compound & case & functional & remark & result \\
\hline
reaction Mo((CH3)3CN)2(N(CH3)2)* → Mo((CH3)3CN)(N(CH3)2)* + (CH3)3CN* on Mo(110) & - & harmonic transition-state theory on optB88-vdW//rev-vdW-DF2 & the same calculation in rev-vdW-DF2 missed its lab check on barriers; the saddle has no imaginary mode on a rigid slab & log10 k_fwd (s⁻¹) at 200 °C 8.7; log10 k_fwd (s⁻¹) at 300 °C 9.4; log10 k_fwd (s⁻¹) at 400 °C 9.9; 300 °C reverse rate constant per site at unit coverages, log10(k/s⁻¹) -0.8 \\
acac* + N2H4* → Hacac* + NH2NH* on Ru(10-15) & Hacac: acetylacetone (enol), acac: acetylacetonate & harmonic transition-state theory on r²SCAN+rVV10//rev-vdW-DF2 & the same calculation in rev-vdW-DF2 missed its lab check on barriers & base-10 logarithm of the per-site forward rate constant in s⁻¹ at 200 °C and unit coverages 7.0; base-10 logarithm of the per-site forward rate constant in s⁻¹ at 300 °C and unit coverages 8.0; base-10 logarithm of the per-site forward rate constant in s⁻¹ at 400 °C and unit coverages 8.7; 300 °C reverse rate constant per site at unit coverages, log10(k/s⁻¹) 9.1 \\